Computed values

the reaction CH3COOH + W(O)2(OH)(OW(O)2(OH)) → W(O)2(OH)(OC(O)(CH3)) + W(O)2(OH)2 in aqueous solution (1 molar in pure water, molecules treated as undissociated, explicit solvent omitted) was studied in ωB97M-V/SMD//B3LYP-D4 (remark: checked against only a few measurements), where its Gibbs free energy of reaction at 25 °C equals 33.5 kJ/mol and its change in electronic energy on reaction equals 39.0 kJ/mol.

Within ωB97M-V/SMD//B3LYP-D4, the reaction of SiH2(CH3)(SiH2OH) with HF in water to give SiH3(CH3) and SiH2F(OH) (1 molar in pure water, molecules treated as undissociated, explicit solvent omitted) (remark: checked against only a few measurements; the continuum hydrates HF too weakly) is found to have a Gibbs free energy of reaction at 25 °C of -156.4 kJ/mol and a change in electronic energy on reaction of -150.9 kJ/mol.

Within LC-ωPBE-D3(BJ)/SMD//B3LYP-D4, the reaction of H2O2 with GeH(OH)(GeH3)2 in water to give H2O and GeH(OOH)(GeH3)2 (1 molar in pure water, molecules treated as undissociated, explicit solvent omitted) (remark: checked against only a few measurements) is found to have a Gibbs free energy of reaction at 25 °C of 6.6 kJ/mol.

the aqueous reaction HCl + Si(OH)3(OHfF3) → Si(OH)4 + HfF3Cl (undissociated molecules at 1 mol/L in pure water, no explicit solvent) was studied in ωB97M-V/SMD//B3LYP-D4 (remark: checked against only a few measurements), where its Gibbs free energy of reaction at 25 °C equals -8.5 kJ/mol and its change in electronic energy on reaction equals -3.5 kJ/mol.

the aqueous reaction Si(OH)(CH3)(SiH3)2 + H2O2 → Si(OH)(CH3)(SiH3)(OSiH3) + H2O (undissociated molecules at 1 mol/L in pure water, no explicit solvent) was studied in DLPNO-CCSD(T)/CBS//B3LYP-D4 plus ωB97M-V/SMD solvation (remark: checked against only a few measurements), where its Gibbs free energy of reaction at 25 °C equals -543.3 kJ/mol.

the reaction of H2O2 with In(OH)2(SbH2)(H2O) in water to give H2O and In(OH)2(OSbH2)(H2O) (1 molar in pure water, molecules treated as undissociated, explicit solvent omitted) was studied in PBE0-D3(BJ)/SMD//B3LYP-D4 (remark: checked against only a few measurements), where its Gibbs free energy of reaction at 25 °C equals -266.4 kJ/mol.

Within DLPNO-CCSD(T)/CBS//B3LYP-D4 plus ωB97M-V/SMD solvation, the solution reaction HF + Zr(OH)3(OSi(OH)3) → Si(OH)4 + ZrF(OH)3 (solvent: water) (1 molar in pure water, molecules treated as undissociated, explicit solvent omitted) (remark: checked against only a few measurements; the continuum hydrates HF too weakly) is found to have a Gibbs free energy of reaction at 25 °C of -38.0 kJ/mol.

Within ωB97M-V/SMD//B3LYP-D4, the reaction of H2O with SiH2(OH)(AsH2) in water to give SiH2(OH)2 and AsH3 (1 molar in pure water, molecules treated as undissociated, explicit solvent omitted) (remark: checked against only a few measurements) is found to have a Gibbs free energy of reaction at 25 °C of -82.7 kJ/mol and a change in electronic energy on reaction of -66.4 kJ/mol.

the reaction of HF with Si(NH2)2(OSiH3)(NHSiH3) in water to give SiH3(NH2) and SiF(NH2)2(OSiH3) (1 molar in pure water, molecules treated as undissociated, explicit solvent omitted) was studied in LC-ωPBE-D3(BJ)/SMD//B3LYP-D4 (remark: checked against only a few measurements; the continuum hydrates HF too weakly), where its Gibbs free energy of reaction at 25 °C equals -74.9 kJ/mol.

Within r2SCAN-D4/SMD//B3LYP-D4, the reaction of HF with SiH3(NHSiH3) in water to give SiH3F and SiH3(NH2) (1 molar in pure water, molecules treated as undissociated, explicit solvent omitted) (remark: checked against only a few measurements; the continuum hydrates HF too weakly) is found to have a Gibbs free energy of reaction at 25 °C of -65.0 kJ/mol.

Within DLPNO-CCSD(T)/CBS//B3LYP-D4 plus ωB97M-V/SMD solvation, the aqueous reaction H2O2 + As(OH)2(OAs(OH)2) → As(OH)2(OOH) + As(OH)3 (undissociated molecules at 1 mol/L in pure water, no explicit solvent) (remark: checked against only a few measurements) is found to have a Gibbs free energy of reaction at 25 °C of -2.2 kJ/mol.

Within ωB97M-V/C-PCM//B3LYP-D4, the reaction of H2O with Si(OH)(GeH3)(SiH3)2 in water to give Si(OH)2(SiH3)2 and GeH4 (1 molar in pure water, molecules treated as undissociated, explicit solvent omitted) (remark: checked against only a few measurements) is found to have a Gibbs free energy of reaction at 25 °C of -87.6 kJ/mol.

Within r2SCAN-D4/SMD//B3LYP-D4, the aqueous reaction HCl + Y(OH)2(OSi(OH)3)(H2O) → Si(OH)4 + YCl(OH)2(H2O) (undissociated molecules at 1 mol/L in pure water, no explicit solvent) (remark: checked against only a few measurements) is found to have a Gibbs free energy of reaction at 25 °C of -59.0 kJ/mol.

Within LC-ωPBE-D3(BJ)/SMD//B3LYP-D4, the reaction HF + Sc(OH)2(OScF2(H2O))(H2O) → ScF3(H2O) + Sc(OH)3(H2O) in water (1 molar in pure water, molecules treated as undissociated, explicit solvent omitted) (remark: checked against only a few measurements; the continuum hydrates HF too weakly) is found to have a Gibbs free energy of reaction at 25 °C of -29.2 kJ/mol.

Within DLPNO-CCSD(T)/CBS//B3LYP-D4 plus ωB97M-V/SMD solvation, the solution reaction HF + Si(NH2)3(N(SiH3)2) → SiF(NH2)3 + SiH3(NHSiH3) (solvent: water) (1 molar in pure water, molecules treated as undissociated, explicit solvent omitted) (remark: checked against only a few measurements; the continuum hydrates HF too weakly) is found to have a Gibbs free energy of reaction at 25 °C of -84.6 kJ/mol.

the aqueous reaction H2O + SiF3(OAs(OH)2) → As(OH)3 + SiF3(OH) (undissociated molecules at 1 mol/L in pure water, no explicit solvent) was studied in LC-ωPBE-D3(BJ)/SMD//B3LYP-D4 (remark: checked against only a few measurements), where its Gibbs free energy of reaction at 25 °C equals -3.2 kJ/mol.

the aqueous reaction H2O + Si(OH)2(NHSiH3)(OP(O)(OH)2) → SiH3(NH2) + Si(OH)3(OP(O)(OH)2) (1 molar in pure water, molecules treated as undissociated, explicit solvent omitted) was studied in PBE0-D3(BJ)/SMD//B3LYP-D4 (remark: checked against only a few measurements), where its Gibbs free energy of reaction at 25 °C equals -31.5 kJ/mol.

the aqueous reaction HF + H9FN6Si4 (SMILES F[Si]12N[SiH]3N[SiH](N[SiH](N3)N1)N2) → H10F2N6Si4 (SMILES N[SiH]1N[SiH]2N[SiH](N1)N[Si](F)(F)N2) (1 molar in pure water, molecules treated as undissociated, explicit solvent omitted) was studied in ωB97M-V/C-PCM//B3LYP-D4 (remark: checked against only a few measurements), where its Gibbs free energy of reaction at 25 °C equals -134.0 kJ/mol.

Within LC-ωPBE-D3(BJ)/SMD//B3LYP-D4, the reaction of H2O2 with Ge(OH)3(NH2) in water to give NH3 and Ge(OH)3(OOH) (1 molar in pure water, molecules treated as undissociated, explicit solvent omitted) (remark: checked against only a few measurements) is found to have a Gibbs free energy of reaction at 25 °C of 3.4 kJ/mol.

the aqueous reaction CH3C(O)OOH + Si(OH)3(CH2SiH3) → CH3COOH + Si(OH)3(OCH2SiH3) (undissociated molecules at 1 mol/L in pure water, no explicit solvent) was studied in r2SCAN-D4/SMD//B3LYP-D4 (remark: checked against only a few measurements), where its Gibbs free energy of reaction at 25 °C equals -297.3 kJ/mol.

the aqueous reaction CH3C(O)OOH + SiH(SiH3)3 → CH3COOH + Si(OH)(SiH3)3 (undissociated molecules at 1 mol/L in pure water, no explicit solvent) was studied in DLPNO-CCSD(T)/CBS//B3LYP-D4 plus ωB97M-V/SMD solvation (remark: checked against only a few measurements), where its Gibbs free energy of reaction at 25 °C equals -402.4 kJ/mol.

Within LC-ωPBE-D3(BJ)/SMD//B3LYP-D4, the aqueous reaction H2SO4 + Ga(OH)2(NHGa(OH)2(H2O))(H2O) → S(O)2(OH)(OGa(OH)2(H2O)) + Ga(OH)2(NH2)(H2O) (1 molar in pure water, molecules treated as undissociated, explicit solvent omitted) (remark: checked against only a few measurements) is found to have a Gibbs free energy of reaction at 25 °C of -67.5 kJ/mol.

the transformation of H3PO4 + GeH2(GeH3)2 into P(O)(OH)2(OGeH(GeH3)2) + H2 with H2O as the solvent (1 molar in pure water, molecules treated as undissociated, explicit solvent omitted) was studied in DLPNO-CCSD(T)/CBS//B3LYP-D4 plus ωB97M-V/SMD solvation (remark: checked against only a few measurements), where its Gibbs free energy of reaction at 25 °C equals -4.7 kJ/mol.

Within ωB97M-V/C-PCM//B3LYP-D4, the aqueous reaction Si(OH)(NH2)2(N(SiH3)2) + H3PO4 → Si(OH)(NH2)2(OP(O)(OH)2) + SiH3(NHSiH3) (1 molar in pure water, molecules treated as undissociated, explicit solvent omitted) (remark: checked against only a few measurements) is found to have a Gibbs free energy of reaction at 25 °C of -54.7 kJ/mol.

Within ωB97M-V/C-PCM//B3LYP-D4, the reaction of HBr with GaCl2(SbH2)(H2O) in water to give GaBrCl2(H2O) and SbH3 (1 molar in pure water, molecules treated as undissociated, explicit solvent omitted) (remark: checked against only a few measurements) is found to have a Gibbs free energy of reaction at 25 °C of -52.0 kJ/mol.

the reaction of SiHF2(GeH3) with H2O2 in water to give H2O and SiF2(OH)(GeH3) (1 molar in pure water, molecules treated as undissociated, explicit solvent omitted) was studied in ωB97M-V/C-PCM//B3LYP-D4 (remark: checked against only a few measurements), where its Gibbs free energy of reaction at 25 °C equals -450.2 kJ/mol.

the transformation of H3PO4 + Al(OH)2(SbH2)(H2O) into P(O)(OH)2(OAl(OH)2(H2O)) + SbH3 with H2O as the solvent (1 molar in pure water, molecules treated as undissociated, explicit solvent omitted) was studied in ωB97M-V/SMD//B3LYP-D4 (remark: checked against only a few measurements), where its Gibbs free energy of reaction at 25 °C equals -124.5 kJ/mol and its change in electronic energy on reaction equals -130.8 kJ/mol.

Within r2SCAN-D4/SMD//B3LYP-D4, the reaction of CH3C(O)OOH with SiH(GeH3)2(SiH3) in water to give CH3COOH and SiH(GeH3)2(OSiH3) (1 molar in pure water, molecules treated as undissociated, explicit solvent omitted) (remark: checked against only a few measurements) is found to have a Gibbs free energy of reaction at 25 °C of -461.9 kJ/mol.

Within ωB97M-V/C-PCM//B3LYP-D4, the reaction of Si(OH)(CH3)2(OSiH3) with H2O in water to give Si(OH)2(CH3)2 and SiH3(OH) (1 molar in pure water, molecules treated as undissociated, explicit solvent omitted) (remark: checked against only a few measurements) is found to have a Gibbs free energy of reaction at 25 °C of 7.4 kJ/mol.

the reaction of HCl with InCl2(PH2)(H2O) in water to give PH3 and InCl3(H2O) (1 molar in pure water, molecules treated as undissociated, explicit solvent omitted) was studied in PBE0-D3(BJ)/SMD//B3LYP-D4 (remark: checked against only a few measurements), where its Gibbs free energy of reaction at 25 °C equals -42.5 kJ/mol.

the transformation of H3PO4 + Ge(OH)2(SiH3)2 into P(O)(OH)2(OGe(OH)2(SiH3)) + SiH4 with H2O as the solvent (1 molar in pure water, molecules treated as undissociated, explicit solvent omitted) was studied in PBE0-D3(BJ)/SMD//B3LYP-D4 (remark: checked against only a few measurements), where its Gibbs free energy of reaction at 25 °C equals -36.5 kJ/mol.

Within ωB97M-V/SMD//B3LYP-D4, the solution reaction H2O2 + Hf(OH)3(OAl(OH)2(H2O)) → Hf(OH)3(OOH) + Al(OH)3(H2O) (solvent: water) (1 molar in pure water, molecules treated as undissociated, explicit solvent omitted) (remark: checked against only a few measurements) is found to have a Gibbs free energy of reaction at 25 °C of 10.3 kJ/mol and a change in electronic energy on reaction of 26.8 kJ/mol.